Computed values

crystal; symmetry; case; theory; remark; lowest zone-center optical phonon frequency (negative if imaginary) [cm^-1]
Mn3FeRu12; Im-3m; -; MACE-MPA-0 (machine-learned potential); -; 96.20
MoFe2Ni5; I4/mmm; -; PBEsol; doubtful; 96.96
WPtNi2Ge2; P4mm; -; PET-OMat-S (machine-learned potential); -; 73.55
C8H7Cl4N2O2; P21/m; at 1.5 GPa; r2SCAN+D3(BJ); -; 40.39
Ta3FePt; Cmme; -; MACE-MPA-0 (machine-learned potential); -; 42.74
MnCo2PtNi4; P4/mmm; -; MACE-MPA-0 (machine-learned potential); -; 116.2
BaPtSi3; I4mm; (001) biaxial strain, ε∥ = -4.5%, ε⊥ = 0; PBEsol; -; 128.9
MnRh2In; P4/mmm; under biaxial strain of -2% in the (001) plane; SevenNet-0 (machine-learned potential); -; 109.7
TaVSi2; R-3m; -; PET-MAD-S 1.6 (machine-learned potential); -; 156.2
Ti2CoAl5; C2/m; -; HSE06; -; -109.7
Co3AuSn6; R-3m; -; PET-OMat-S (machine-learned potential); -; 50.17
Ti3Mo3CN5; P3m1; -; PET-OMat-S (machine-learned potential); -; 40.82
KCu3S2; R-3m; -; PET-OMAD-S (machine-learned potential); -; 41.85
CdCo3V4O12; Im-3; -; PET-OMat-S (machine-learned potential); -; -253.5
SnZrVS6; P3m1; -; PET-OMat-S+D3(BJ) (machine-learned potential); -; 27.73
Sr3Cu2Zn2Sb4; P-3m1; -; PBEsol; -; 22.19
hafnium germanate (HfGeO4); Cmmm; -; r2SCAN; -; 140.9
IrCo8; I4/mmm; -; PET-OMat-S (machine-learned potential); -; 125.5
CaNi3Si2; P6/mmm; -; PBEsol; -; 91.59
Zn3Hg3S4Te2; P3m1; -; Stillinger-Weber (force field); -; 24.90
C10H4Br2N4S4; P21/c; at 3 GPa; rVV10; -; 37.69
TiPt3SiGe; P-6m2; -; MACE-MPA-0 (machine-learned potential); -; -102.2
Cd7S2SeTe4; R3m; -; SevenNet-l3i5 (machine-learned potential); -; -47.72
InAl4BAs6; P3m1; -; GFN1-xTB (tight binding); -; -33.82